Within r2SCAN on HSE06 geometries, a missing indium atom in bixbyite indium oxide (charge -2, spin 1/2, on the In site with 6 O at a mean 2.19 Å, about C1 symmetry, nucleus: In with 6 O at 2.07 to 2.28 Å, 2.28 Å from the atom with the most spin) (remark: this charge is never the stable one; the isotropic part lacks core polarization) is found to have a Fermi contact hyperfine parameter a of ¹¹⁵In of -120 MHz and an anisotropic ¹¹⁵In hyperfine interaction constant b (A∥ = a + 2b) of -1.53 MHz.